First-principles data

According to harmonic transition-state theory on rev-vdW-DF2, the dissociation of SiCl3OC(CH3)(CHC(CH3)(O))* into acac* and SiCl3* on Si-terminated IrSi(011) (b < a < c setting) (acac: acetylacetonate) (remark: this method missed its lab check on barriers) has a log₁₀(k_−1/s⁻¹), reverse step, per site with θ = 1 for each reacting adsorbate, T = 300 °C of -7.7 and a reactive sticking coefficient at 300 °C (log10) of -1.7.
At the r²SCAN+rVV10 level, the reaction CH3* → CH2* + H* (decomposition of an adsorbed fragment; the group's H moves to a surface C atom that is bonded to its site) at the two atoms of one dimer (C-CH3 and bare C) on otherwise H-covered diamond(001)-2×1 (1.01 nm² simulation cell) shows a d(H-C) of the new bond, product of 1.09 Å.
At the r²SCAN on r²SCAN+rVV10 geometries level, one NO molecule in amorphous SiOCN with 11% H (modelled as Si40O40N18C10H14) (at one cell's lowest site, centred 2.82 Å from the nearest atom of the undisturbed glass, closest contact O to H 2.72 Å) (remark: not checked against measurements; the glass is a bond-switching model; the search can miss sites where the gas takes an electron or reacts) shows an incorporation energy E_inc (free-gas reference, negative means bound) of -0.12 eV.
At the r²SCAN+rVV10//rev-vdW-DF2 level, the reaction HMe-amd* → Me-amd* + H* on Si-terminated CoSi2(111) (HMe-amd: N,N'-dimethylacetamidine, Me-amd: N,N'-dimethylacetamidinate) (remark: not checked against measurements) shows a reaction energy with each species adsorbed separately of -0.58 eV.
According to r2SCAN meta-GGA, a Ga atom (bonded to 6 O at 1.85 to 2.31 Å) in a-InGaZnO4 at a low density of 5.53 g/cm³ (quenched, defect-free, sample ID 7) (remark: such values missed their lab check; a learned potential made the glass; the sign means little, as η is near 1) has a gallium-71 quadrupolar coupling C_Q of 30.0 MHz and a quadrupolar asymmetry of 0.98.
At the RPBE//rev-vdW-DF2 level, the reaction CHNH* → HCN* + H* on Cu(111) (remark: not checked against measurements) shows a reaction energy with each species adsorbed separately of 0.12 eV.
At the r2SCAN meta-GGA level, (10-16)[1-210] symmetric tilt grain boundary in hcp Re (remark: not checked against measurements; may depend on the cell's size) shows a work of separation relative to the crystal's relaxed free surfaces of 5.09 J/m2.
According to PBE0-D3(BJ)//ωB97X-D3(BJ), dissociative ionization of gas-phase ZnCl(O2CH) by electron impact to give Zn(O2CH)⁺ + Cl + 2e⁻ (remark: not checked against measurements) has a thermochemical threshold E_th(0 K) of 12.65 eV.